Relaxed structures from a DFT study of these cases:
- an O vacancy with added 2 H near the interface of nitrided SiO2 on the polar faces of 4H-SiC
- an O vacancy near the interface of nitrided SiO2 on the polar faces of 4H-SiC

They can include metastable forms and reference structures, such as a clean host or a free molecule. Learned potentials proposed many of the starting structures, and made any amorphous part.

A periodic cell (C83H5N13O61Si122, charge +1, net moment 1 μB), relaxed in r2SCAN:
284
Lattice="11.0972 0 0 -0.4268 11.089 0 -0.4669 -0.38 26.8402" pbc="T T T"
C 7.971 0.701 0.517
C 6.248 6.438 0.494
C 2.015 2.057 0.707
C 10.134 2.95 0.747
C 3.306 7.31 0.706
C 0.252 7.948 0.685
N 8.422 8.8 0.702
C 1.185 5.068 0.84
N 5.345 9.591 0.797
N 4.985 1.381 0.903
N 7.098 3.592 0.919
N 4.155 4.269 0.909
N 2.418 10.254 0.925
N 10.545 10.988 0.866
N 9.212 5.825 0.952
Si 9.713 1.143 1.28
Si 6.673 1.892 1.33
Si 7.91 7.017 1.302
Si 5.106 7.852 1.275
Si 2.005 8.56 1.348
Si 10.141 9.315 1.284
Si 7.011 9.998 1.253
Si 4.102 10.754 1.33
Si 1.564 0.329 1.353
Si 3.717 2.507 1.392
Si 0.75 3.335 1.413
Si 8.784 4.127 1.394
Si 5.899 4.795 1.369
Si -0.198 6.259 1.446
Si 2.856 5.6 1.456
C 7.125 10.023 3.144
C 1.561 0.38 3.235
C 9.672 1.137 3.18
C 6.695 1.857 3.211
C 3.696 2.601 3.245
C 5.829 4.836 3.227
C 7.945 7.049 3.186
C 4.966 7.773 3.182
C 1.978 8.501 3.227
C 10.096 9.234 3.166
C 4.126 10.732 3.22
C 0.727 3.336 3.272
C 8.816 4.083 3.258
C 2.863 5.558 3.285
C -0.141 6.285 3.288
Si 6.675 8.289 3.796
Si 8.818 10.496 3.819
Si 6.262 0.139 3.852
Si 3.272 0.86 3.884
Si 0.283 1.606 3.871
Si 8.393 2.35 3.865
Si 5.418 3.091 3.871
Si 2.426 3.827 3.907
Si 10.525 4.561 3.904
Si 7.543 5.326 3.876
Si 4.566 6.075 3.885
Si 1.565 6.794 3.901
Si 9.655 7.523 3.858
Si 3.696 9.003 3.856
Si 0.706 9.738 3.86
C 9.661 7.535 5.748
C 6.68 8.278 5.725
C 8.819 10.479 5.721
C 6.261 0.134 5.75
C 3.274 0.873 5.769
C 0.282 1.607 5.758
C 8.396 2.35 5.754
C 5.417 3.096 5.755
C 2.429 3.832 5.78
C 10.529 4.567 5.778
C 7.535 5.323 5.758
C 4.564 6.058 5.766
C 1.568 6.788 5.78
C 3.695 9.004 5.758
C 0.704 9.734 5.751
Si 1.562 0.369 6.385
Si 9.672 1.108 6.375
Si 6.692 1.857 6.393
Si 3.712 2.6 6.397
Si 0.715 3.334 6.396
Si 8.812 4.083 6.384
Si 5.835 4.823 6.403
Si 2.859 5.562 6.403
Si -0.152 6.304 6.39
Si 7.955 7.05 6.389
Si 4.983 7.783 6.395
Si 1.991 8.513 6.409
Si 10.095 9.254 6.389
Si 7.112 9.99 6.379
Si 4.127 10.727 6.4
C 1.568 0.364 8.262
C 9.672 1.103 8.253
C 6.689 1.861 8.282
C 3.718 2.604 8.273
C 0.719 3.338 8.272
C 8.809 4.089 8.256
C 5.832 4.821 8.29
C 2.862 5.563 8.278
C -0.152 6.31 8.266
C 7.964 7.043 8.285
C 4.978 7.776 8.289
C 1.989 8.511 8.304
C 10.101 9.258 8.282
C 7.11 9.992 8.275
C 4.124 10.727 8.293
Si -0.134 -0.107 8.92
Si 7.969 0.627 8.917
Si 4.982 1.366 8.928
Si 2.019 2.079 8.877
Si 10.076 2.838 8.853
Si 7.114 3.592 8.922
Si 4.129 4.327 8.938
Si 1.147 5.097 8.88
Si 9.25 5.805 8.918
Si 6.257 6.546 8.931
Si 3.273 7.28 8.945
Si 0.275 8.022 8.939
Si 8.394 8.77 8.923
Si 5.405 9.494 8.933
Si 2.415 10.235 8.944
C 2.03 2.069 10.738
C 10.071 2.837 10.702
C 1.151 5.109 10.742
C -0.124 -0.098 10.826
C 7.972 0.634 10.815
C 4.978 1.366 10.824
C 7.122 3.597 10.818
C 4.132 4.329 10.848
C 9.257 5.802 10.822
C 6.261 6.545 10.828
C 0.265 8.018 10.848
C 8.399 8.779 10.819
C 5.398 9.485 10.834
C 3.265 7.271 10.854
C 2.409 10.229 10.857
Si 0.717 3.336 11.147
Si 9.694 1.144 11.427
Si 6.685 1.873 11.437
Si 8.85 4.065 11.432
Si 7.976 7.049 11.433
Si 7.104 10 11.448
Si 1.576 0.395 11.498
Si 3.69 2.6 11.461
Si 5.851 4.823 11.476
Si 2.831 5.542 11.491
Si -0.136 6.278 11.486
Si 4.972 7.752 11.489
Si 1.969 8.495 11.487
Si 10.103 9.28 11.47
Si 4.126 10.727 11.461
C 0.722 3.33 12.872
C 9.711 1.171 13.326
C 6.67 1.885 13.309
C 7.985 7.06 13.3
C 7.096 10.012 13.336
C 3.676 2.611 13.373
C 8.887 4.051 13.353
C 5.893 4.833 13.393
C 2.815 5.505 13.438
C -0.142 6.255 13.446
C 4.955 7.725 13.414
C 1.953 8.485 13.375
C 10.099 9.312 13.382
C 4.123 10.714 13.355
C 1.58 0.417 13.493
Si 0.344 1.839 13.896
Si 8.394 2.359 13.924
Si 2.199 3.735 13.893
Si -0.388 4.383 13.901
Si 7.652 5.334 13.928
Si 3.669 8.984 13.934
Si 8.792 10.554 13.939
Si 6.241 0.163 13.952
Si 3.323 0.89 14.018
Si 5.41 3.13 13.996
Si 9.661 7.586 13.966
Si 6.685 8.267 13.97
Si 4.546 5.966 14.068
Si 1.553 6.732 14.098
Si 0.702 9.745 14.074
C 0.718 3.297 15.194
O 7.946 5.458 15.545
H 6.698 8.262 15.451
O 3.634 0.976 15.646
O 8.383 2.188 15.565
O 3.472 8.945 15.56
O 8.549 10.733 15.577
N 6.292 0.414 15.701
O 4.576 5.693 15.716
N 9.488 7.782 15.683
N 5.369 3.111 15.762
N 0.718 9.432 15.825
N 1.619 6.8 15.885
Si 7.92 0.749 16.193
Si 5.052 1.475 16.314
H 0.701 3.271 16.283
Si 2.117 8.446 16.302
Si 8.989 6.315 16.441
O 10.363 5.442 16.703
Si 10.457 8.787 16.716
Si 5.029 4.504 16.753
Si 0.596 6.267 17.21
O 0.003 7.693 17.747
O 7.934 0.844 17.775
O 6.158 5.14 17.752
O 8.265 6.73 17.798
O 2.561 8.438 17.835
O 4.916 1.545 17.94
O 3.926 3.954 17.859
O 9.763 9.716 17.855
Si 6.919 6.308 18.571
O 1.107 5.665 18.659
O 5.993 7.633 18.711
Si 4.016 2.622 18.794
O 0.308 0.66 18.875
O 2.544 2.003 19.034
Si 7.632 0.369 19.276
O 6.056 10.308 19.337
Si 10.024 10.483 19.251
Si 2.47 8.855 19.376
O 2.1 10.428 19.423
Si 1.749 0.747 19.617
Si 5.549 8.804 19.738
O 9.019 -0.216 19.834
O 7.487 5.791 19.997
O 3.959 8.749 19.981
O 7.394 1.725 20.128
Si 0.706 6.374 20.101
O 1.429 7.849 20.127
O 4.626 2.886 20.274
O 10.173 6.207 20.357
O -0.369 9.81 20.594
O 8.991 3.829 20.903
Si 8.808 5.459 20.878
O 6.209 8.398 21.15
O 1.444 0.853 21.224
Si 7.96 2.649 21.341
O 1.355 5.659 21.423
Si 5.191 2.671 21.769
O 6.632 3.393 21.926
Si 0.246 10.648 21.863
O 5.452 1.107 22.13
O 7.73 10.19 22.237
O 8.423 5.912 22.397
O 8.633 1.694 22.471
Si 6.583 9.103 22.528
O 10.581 0.003 22.847
O 1.309 9.867 22.821
O 4.183 3.235 22.9
Si 9.009 0.217 23.019
Si 1.488 5.836 23.016
O 5.331 9.836 23.237
Si 5.303 0.268 23.503
O 2.571 6.961 23.455
O 7.071 7.955 23.515
O 2.026 4.463 23.661
O 0.077 6.182 23.729
Si 7.729 6.515 23.706
O 3.742 0.267 23.839
Si 3.345 3.715 24.172
Si 2.1 10.355 24.155
O 6.653 5.548 24.454
O 8.626 -0.035 24.598
O 6.159 0.906 24.746
O 8.853 6.825 24.82
Si 3.141 7.545 24.846
O 2.721 9.089 24.938
O 4.737 7.264 24.963
O 1.561 0.147 25.113
O 2.734 2.562 25.15
O 4.318 4.629 25.144
Si 10.268 6.117 25.063
O 0.015 2.232 25.181
O 8.318 2.37 25.288
O 9.966 4.532 25.376
Si 5.407 5.849 25.44
Si 7.615 0.884 25.486
Si 1.464 1.664 25.669
Si 9.766 2.955 25.764
O 2.547 6.715 26.126
O -0.138 7.161 26.128
H 8.011 8.39 26.513
H 0.78 4.694 26.591
H 3.693 3.935 26.718

A periodic cell (C83H5N13O61Si122, charge +2), relaxed in r2SCAN:
284
Lattice="11.0972 0 0 -0.4268 11.089 0 -0.4669 -0.38 26.8402" pbc="T T T"
C 7.977 0.723 0.515
C 6.264 6.485 0.535
C 2.021 2.057 0.706
C 10.142 2.944 0.744
C 3.272 7.298 0.684
C 0.235 7.948 0.683
N 8.361 8.786 0.732
C 1.191 5.06 0.839
N 5.39 9.557 0.84
N 4.992 1.364 0.905
N 7.094 3.605 0.919
N 4.17 4.269 0.911
N 9.236 5.799 0.945
N 2.437 10.248 0.927
N 10.545 10.976 0.865
Si 7.032 10.085 1.245
Si 1.575 0.328 1.349
Si 9.727 1.147 1.284
Si 6.67 1.903 1.335
Si 7.974 6.961 1.294
Si 5.017 7.833 1.26
Si 10.129 9.313 1.3
Si 4.117 10.743 1.35
Si 3.722 2.499 1.393
Si 0.757 3.329 1.416
Si 8.794 4.106 1.398
Si 5.901 4.803 1.393
Si -0.178 6.252 1.45
Si 1.995 8.563 1.352
Si 2.856 5.585 1.458
C 7.132 10.024 3.135
C 1.567 0.378 3.23
C 9.679 1.14 3.181
C 6.701 1.86 3.213
C 3.704 2.601 3.244
C 5.832 4.836 3.236
C 7.944 7.06 3.169
C 4.978 7.776 3.165
C 1.984 8.499 3.227
C 10.101 9.235 3.171
C 4.133 10.732 3.227
C 0.735 3.335 3.273
C 8.821 4.085 3.258
C 2.869 5.561 3.284
C -0.139 6.284 3.288
Si 6.68 8.295 3.828
Si 8.83 10.499 3.828
Si 6.265 0.144 3.862
Si 3.276 0.863 3.891
Si 0.291 1.607 3.879
Si 8.4 2.353 3.875
Si 5.422 3.09 3.882
Si 2.433 3.826 3.915
Si 10.534 4.558 3.912
Si 7.545 5.326 3.883
Si 4.572 6.073 3.893
Si 1.568 6.793 3.91
Si 9.664 7.529 3.865
Si 3.701 9.009 3.863
Si 0.713 9.741 3.87
C 9.667 7.536 5.747
C 6.687 8.283 5.729
C 8.826 10.483 5.722
C 6.269 0.138 5.752
C 3.281 0.875 5.77
C 0.29 1.609 5.759
C 8.403 2.353 5.757
C 5.424 3.1 5.759
C 2.437 3.835 5.781
C 10.536 4.569 5.779
C 7.544 5.33 5.757
C 4.57 6.064 5.767
C 1.574 6.79 5.782
C 3.702 9.005 5.757
C 0.712 9.736 5.753
Si 1.569 0.372 6.395
Si 9.68 1.113 6.385
Si 6.699 1.862 6.404
Si 3.719 2.603 6.407
Si 0.724 3.337 6.405
Si 8.821 4.087 6.393
Si 5.842 4.828 6.41
Si 2.865 5.564 6.412
Si -0.145 6.305 6.399
Si 7.965 7.052 6.401
Si 4.987 7.786 6.407
Si 1.997 8.515 6.418
Si 10.102 9.257 6.397
Si 7.12 9.999 6.391
Si 4.134 10.73 6.407
C 1.576 0.368 8.265
C 9.68 1.107 8.256
C 6.696 1.865 8.286
C 3.726 2.607 8.275
C 0.727 3.341 8.274
C 8.816 4.093 8.258
C 5.84 4.825 8.29
C 2.87 5.566 8.28
C -0.145 6.314 8.268
C 7.971 7.047 8.287
C 4.986 7.78 8.291
C 1.997 8.515 8.306
C 10.108 9.261 8.283
C 7.118 9.996 8.278
C 4.132 10.731 8.294
Si -0.126 -0.103 8.929
Si 7.977 0.632 8.926
Si 4.989 1.37 8.936
Si 2.026 2.083 8.885
Si 10.084 2.842 8.86
Si 7.122 3.596 8.93
Si 4.136 4.331 8.946
Si 1.154 5.101 8.887
Si 9.258 5.809 8.927
Si 6.264 6.55 8.939
Si 0.282 8.025 8.947
Si 8.402 8.775 8.932
Si 5.412 9.498 8.941
Si 3.28 7.283 8.954
Si 2.422 10.239 8.953
C 2.038 2.073 10.742
C 10.079 2.842 10.706
C 1.158 5.113 10.745
C -0.116 -0.093 10.83
C 7.979 0.638 10.819
C 4.985 1.371 10.827
C 7.13 3.602 10.82
C 9.264 5.806 10.825
C 6.268 6.549 10.831
C 8.406 8.784 10.822
C 5.406 9.489 10.838
C 4.14 4.333 10.851
C 3.273 7.275 10.857
C 0.272 8.023 10.851
C 2.417 10.233 10.86
Si 0.725 3.34 11.154
Si 9.702 1.149 11.435
Si 6.692 1.877 11.445
Si 8.858 4.069 11.44
Si 7.983 7.053 11.44
Si 1.583 0.399 11.507
Si 3.698 2.604 11.469
Si 5.859 4.827 11.483
Si 2.839 5.546 11.499
Si -0.128 6.282 11.494
Si 4.979 7.756 11.497
Si 1.977 8.5 11.493
Si 10.111 9.284 11.478
Si 7.112 10.005 11.456
Si 4.133 10.731 11.469
C 0.73 3.335 12.877
C 9.719 1.176 13.33
C 6.678 1.891 13.313
C 7.993 7.065 13.303
C 7.104 10.017 13.341
C 3.684 2.616 13.377
C 8.895 4.056 13.357
C 5.9 4.838 13.396
C 2.823 5.509 13.441
C -0.134 6.259 13.449
C 4.963 7.73 13.417
C 1.961 8.49 13.378
C 10.106 9.316 13.386
C 4.131 10.719 13.359
C 1.588 0.422 13.497
Si 0.352 1.844 13.902
Si 8.402 2.364 13.93
Si 2.207 3.74 13.899
Si -0.379 4.388 13.908
Si 7.659 5.338 13.934
Si 3.677 8.989 13.94
Si 8.8 10.559 13.946
Si 6.249 0.168 13.96
Si 3.331 0.895 14.025
Si 5.418 3.136 14.003
Si 9.669 7.591 13.972
Si 6.693 8.272 13.977
Si 4.554 5.971 14.073
Si 1.561 6.736 14.102
Si 0.711 9.749 14.08
C 0.727 3.302 15.199
O 7.953 5.464 15.549
H 6.705 8.267 15.457
O 8.391 2.193 15.57
O 3.48 8.95 15.563
O 8.556 10.738 15.582
N 6.3 0.421 15.707
O 3.643 0.982 15.651
O 4.584 5.7 15.719
N 9.495 7.786 15.688
N 5.376 3.118 15.767
N 0.726 9.436 15.829
N 1.628 6.804 15.887
Si 7.928 0.755 16.2
Si 5.06 1.482 16.322
H 0.709 3.275 16.288
Si 2.126 8.45 16.307
Si 8.997 6.318 16.446
O 10.373 5.446 16.703
Si -0.632 8.792 16.721
Si 5.037 4.512 16.759
Si 0.604 6.27 17.211
O 7.942 0.851 17.782
O 6.166 5.148 17.758
O 8.277 6.732 17.805
O 0.012 7.697 17.751
O 2.571 8.438 17.839
O 4.925 1.556 17.948
O 3.932 3.963 17.863
O 9.772 9.722 17.858
Si 6.928 6.315 18.576
O 1.114 5.669 18.661
O 6.005 7.643 18.717
Si 4.023 2.634 18.8
O 0.315 0.668 18.885
O 2.555 2.012 19.046
Si 7.643 0.376 19.282
Si 10.032 10.49 19.253
Si 2.48 8.86 19.378
O 6.066 10.317 19.351
O 2.106 10.432 19.422
Si 1.759 0.752 19.621
Si 5.557 8.812 19.742
O 9.029 -0.209 19.843
O 7.495 5.801 20.006
O 3.968 8.758 19.988
O 7.405 1.732 20.138
Si 0.717 6.381 20.099
O 1.442 7.853 20.134
O 4.633 2.905 20.282
O 10.185 6.219 20.367
O -0.362 9.81 20.597
O 9.005 3.843 20.915
Si 8.819 5.472 20.879
O 1.458 0.852 21.232
O 6.212 8.402 21.159
Si 7.975 2.661 21.344
O 1.368 5.659 21.424
Si 5.204 2.689 21.771
O 6.647 3.403 21.936
Si 0.254 10.648 21.86
O 5.453 1.122 22.135
O 7.73 10.205 22.245
O 8.433 5.929 22.404
O 8.649 1.709 22.481
Si 6.584 9.116 22.53
O 1.314 9.867 22.828
O 10.592 0.002 22.853
O 4.211 3.257 22.921
Si 9.022 0.227 23.014
Si 1.503 5.846 23.009
O 5.333 9.848 23.247
O 2.586 6.978 23.448
Si 5.304 0.28 23.501
O 7.073 7.976 23.531
O 2.05 4.487 23.683
O 0.095 6.196 23.733
Si 7.739 6.538 23.705
O 3.746 0.278 23.852
Si 3.367 3.733 24.185
Si 2.102 10.366 24.154
O 6.663 5.577 24.472
O 8.64 -0.016 24.602
O 6.159 0.919 24.753
O 8.86 6.838 24.828
Si 3.133 7.562 24.841
O 4.731 7.294 25.003
O 2.716 9.102 24.956
O 1.567 0.158 25.12
Si 10.276 6.128 25.053
O 0.027 2.249 25.182
O 2.751 2.582 25.167
O 4.339 4.647 25.177
O 8.318 2.393 25.296
O 9.975 4.545 25.384
Si 5.416 5.88 25.444
Si 7.621 0.904 25.467
Si 1.477 1.677 25.663
Si 9.775 2.966 25.756
O 2.527 6.715 26.113
O -0.137 7.167 26.133
H 7.942 8.375 26.542
H 0.786 4.69 26.59
H 3.713 3.936 26.719

A periodic cell (C83H5N13O61Si122), relaxed in r2SCAN:
284
Lattice="11.0972 0 0 -0.4268 11.089 0 -0.4669 -0.38 26.8402" pbc="T T T"
C 6.236 6.369 0.45
C 7.971 0.686 0.514
C 2.014 2.065 0.714
C 3.35 7.32 0.732
C 0.289 7.952 0.7
N 8.552 8.81 0.658
C 10.132 2.958 0.754
N 5.262 9.64 0.757
N 4.977 1.4 0.908
N 7.107 3.576 0.929
N 4.147 4.267 0.912
C 1.185 5.079 0.85
N 2.4 10.268 0.933
N 10.557 11.002 0.875
N 9.193 5.854 0.965
Si 9.692 1.136 1.272
Si 6.689 1.867 1.321
Si 5.904 4.78 1.35
Si 7.82 7.128 1.3
Si 5.224 7.89 1.276
Si 2.034 8.559 1.346
Si 10.177 9.321 1.278
Si 6.959 9.77 1.286
Si 4.081 10.779 1.324
Si 1.558 0.34 1.362
Si 3.716 2.519 1.395
Si 0.745 3.346 1.413
Si 8.781 4.157 1.388
Si -0.22 6.269 1.444
Si 2.865 5.619 1.457
C 1.561 0.388 3.247
C 9.67 1.138 3.182
C 6.695 1.853 3.213
C 5.831 4.836 3.221
C 7.948 7.05 3.204
C 4.97 7.775 3.199
C 1.983 8.506 3.232
C 10.103 9.239 3.169
C 7.121 10.018 3.176
C 4.122 10.74 3.226
C 3.694 2.606 3.252
C 0.726 3.34 3.277
C 8.816 4.086 3.262
C 2.865 5.561 3.291
C -0.14 6.29 3.294
Si 6.265 0.136 3.848
Si 6.676 8.287 3.804
Si 8.813 10.495 3.812
Si 3.274 0.865 3.887
Si 0.278 1.609 3.869
Si 8.392 2.352 3.858
Si 5.422 3.093 3.863
Si 2.426 3.833 3.907
Si 10.523 4.566 3.901
Si 7.545 5.332 3.869
Si 4.572 6.081 3.878
Si 1.567 6.799 3.897
Si 9.653 7.527 3.854
Si 3.704 9.005 3.851
Si 0.708 9.741 3.86
C 6.681 8.278 5.743
C 8.821 10.48 5.726
C 6.26 0.136 5.757
C 3.275 0.877 5.776
C 0.281 1.611 5.762
C 8.396 2.351 5.757
C 5.418 3.098 5.756
C 2.428 3.835 5.785
C 10.529 4.571 5.782
C 7.535 5.324 5.762
C 4.565 6.058 5.77
C 1.569 6.791 5.784
C 9.663 7.538 5.753
C 3.697 9.008 5.763
C 0.706 9.737 5.756
Si 1.562 0.373 6.383
Si 9.67 1.109 6.372
Si 6.691 1.858 6.389
Si 3.714 2.604 6.394
Si 0.715 3.337 6.394
Si 8.811 4.085 6.38
Si 5.836 4.825 6.399
Si 2.861 5.565 6.399
Si -0.151 6.307 6.387
Si 7.955 7.052 6.388
Si 4.985 7.784 6.394
Si 1.994 8.516 6.405
Si 10.095 9.257 6.386
Si 7.112 9.991 6.377
Si 4.128 10.729 6.398
C 1.568 0.367 8.266
C 9.672 1.105 8.256
C 6.689 1.864 8.286
C 3.719 2.606 8.276
C 0.72 3.34 8.276
C 8.809 4.091 8.259
C 5.833 4.822 8.293
C 2.862 5.565 8.281
C -0.151 6.312 8.269
C 7.965 7.043 8.291
C 4.977 7.777 8.295
C 1.99 8.513 8.308
C 10.101 9.26 8.286
C 7.111 9.995 8.281
C 4.125 10.729 8.299
Si -0.134 -0.105 8.918
Si 7.969 0.629 8.916
Si 4.983 1.368 8.926
Si 2.019 2.081 8.875
Si 10.076 2.84 8.851
Si 7.115 3.593 8.919
Si 4.13 4.33 8.936
Si 1.147 5.099 8.878
Si 9.251 5.806 8.916
Si 6.257 6.548 8.929
Si 3.274 7.282 8.944
Si 0.275 8.024 8.937
Si 8.395 8.772 8.922
Si 5.405 9.495 8.931
Si 2.415 10.237 8.942
C 2.031 2.071 10.74
C 10.072 2.838 10.705
C 1.151 5.11 10.745
C -0.124 -0.096 10.829
C 7.972 0.635 10.819
C 4.978 1.368 10.826
C 7.123 3.598 10.82
C 9.257 5.803 10.825
C 6.261 6.546 10.831
C 8.399 8.78 10.822
C 5.399 9.486 10.838
C 4.133 4.33 10.851
C 3.265 7.272 10.857
C 0.265 8.019 10.851
C 2.409 10.23 10.86
Si 0.718 3.337 11.146
Si 9.694 1.145 11.426
Si 6.685 1.874 11.436
Si 8.85 4.066 11.43
Si 7.976 7.05 11.432
Si 7.104 10.001 11.446
Si 1.576 0.396 11.495
Si 3.691 2.602 11.459
Si 5.852 4.824 11.474
Si 2.832 5.544 11.489
Si -0.136 6.279 11.484
Si 4.972 7.753 11.488
Si 1.97 8.496 11.486
Si 10.104 9.281 11.469
Si 4.126 10.728 11.459
C 0.722 3.331 12.873
C 9.712 1.172 13.328
C 6.67 1.886 13.31
C 7.986 7.061 13.302
C 7.097 10.013 13.338
C 3.677 2.612 13.375
C 8.887 4.052 13.355
C 5.893 4.834 13.395
C 2.815 5.505 13.44
C -0.142 6.255 13.448
C 4.955 7.725 13.417
C 1.953 8.485 13.378
C 10.1 9.313 13.384
C 4.123 10.714 13.356
C 1.58 0.418 13.496
Si 6.242 0.163 13.95
Si 0.344 1.84 13.896
Si 8.394 2.36 13.923
Si 2.2 3.736 13.893
Si -0.388 4.384 13.9
Si 7.652 5.335 13.928
Si 3.67 8.984 13.935
Si 8.793 10.555 13.938
Si 3.323 0.891 14.016
Si 5.411 3.131 13.995
Si 9.662 7.587 13.966
Si 6.686 8.268 13.97
Si 4.546 5.966 14.067
Si 1.552 6.731 14.097
Si 0.704 9.746 14.075
C 0.718 3.299 15.195
O 7.946 5.46 15.546
H 6.7 8.264 15.452
O 3.634 0.976 15.646
O 8.382 2.189 15.566
O 3.473 8.943 15.562
O 8.55 10.734 15.578
N 6.292 0.414 15.7
O 4.573 5.691 15.717
N 9.49 7.784 15.685
N 5.369 3.11 15.762
N 0.721 9.432 15.828
N 1.616 6.797 15.886
Si 7.92 0.749 16.191
Si 5.052 1.474 16.312
H 0.7 3.273 16.284
Si 2.118 8.442 16.303
Si 8.986 6.32 16.443
O 10.358 5.445 16.713
Si -0.637 8.789 16.718
Si 5.028 4.502 16.753
Si 0.594 6.267 17.214
O 0.003 7.694 17.749
O 7.934 0.844 17.773
O 6.156 5.14 17.751
O 8.253 6.742 17.794
O 2.566 8.424 17.835
O 4.915 1.541 17.937
O 3.925 3.949 17.858
O 9.772 9.721 17.855
Si 6.912 6.312 18.572
O 1.106 5.666 18.662
O 5.977 7.632 18.711
Si 4.012 2.616 18.792
O 0.291 0.673 18.885
O 2.537 1.999 19.019
Si 7.624 0.365 19.272
O 6.043 10.309 19.32
Si 10.019 10.485 19.257
Si 2.462 8.854 19.372
O 2.082 10.425 19.394
Si 1.741 0.747 19.613
Si 5.54 8.808 19.739
O 9.005 -0.233 19.828
O 7.484 5.793 19.993
O 3.95 8.758 19.984
O 7.388 1.721 20.12
Si 0.701 6.373 20.108
O 1.42 7.851 20.123
O 4.621 2.87 20.269
O 10.166 6.201 20.347
O -0.37 9.818 20.598
O 8.979 3.823 20.888
Si 8.803 5.454 20.877
O 6.211 8.409 21.142
O 1.455 0.85 21.221
Si 7.95 2.645 21.339
O 1.347 5.667 21.429
Si 5.181 2.657 21.77
O 6.619 3.389 21.915
Si 0.247 10.654 21.871
O 5.452 1.095 22.128
O 7.741 10.185 22.237
O 8.423 5.9 22.391
O 8.625 1.69 22.461
Si 6.59 9.1 22.53
O 10.58 0.021 22.842
O 1.308 9.87 22.824
O 4.158 3.216 22.883
Si 9.004 0.219 23.03
Si 1.479 5.833 23.03
O 5.338 9.832 23.234
Si 5.311 0.262 23.512
O 2.568 6.949 23.466
O 7.078 7.94 23.497
O 2.009 4.445 23.646
O 0.068 6.181 23.735
Si 7.726 6.497 23.708
O 3.746 0.258 23.836
Si 3.328 3.701 24.165
Si 2.104 10.349 24.164
O 6.645 5.526 24.429
O 8.624 -0.039 24.599
O 6.17 0.906 24.739
O 8.851 6.815 24.812
O 4.749 7.242 24.933
Si 3.154 7.533 24.858
O 2.726 9.078 24.93
O 1.561 0.14 25.115
O 2.723 2.548 25.138
O 4.305 4.612 25.116
Si 10.266 6.115 25.08
O 0.01 2.223 25.185
O 8.326 2.362 25.278
O 9.97 4.527 25.374
Si 5.404 5.822 25.436
Si 7.618 0.874 25.514
Si 1.457 1.658 25.68
Si 9.762 2.952 25.775
O 2.571 6.714 26.141
O -0.138 7.166 26.131
H 8.133 8.403 26.471
H 0.781 4.702 26.601
H 3.68 3.932 26.722
